Calculated properties

## Gd-doped, O-deficient tetragonal ZrO2 (P42/nmc) with Gd on 6.25% of cation sites and compensating vacancies on 1.56% of O sites, in-plane cell vectors of the polar phase's (111) plane scaled by 0% biaxial strain, own orientation of lowest energy, one special quasi-random Zr30Gd2O63 cell
r2SCAN+rVV10 results
mean BEC of Gd: 4.06 e
mean BEC of Zr: 5.42 e
mean BEC of O: -2.71 e